DFT results

Q: What does r2SCAN on HSE06 geometries give for Ca on Ga's site next to Mn on Ga's site in wurtzite GaN [P63mc] (charge -1, spin 2, about Cs symmetry, nucleus: Ga with 4 N at 1.92 to 1.96 Å, 3.21 Å from the atom with the most spin, mean of 2 alike)?
A: The quadrupole coupling eQVzz/h of ⁶⁹Ga is -4.73 MHz and the net spin on the atom (in its Voronoi cell) is 0.014 electrons.